Simulation summary

Crystal; System; Functional; Remark; min E_seg vs. substitutional solute in bulk Rh (E_seg < 0: segregation favored) [eV]
Ag at the Σ5 (001) twist grain boundary in fcc Rh; one solute atom per 0.72 nm²; RPBE; the same calculation in r2SCAN missed its lab check; -0.67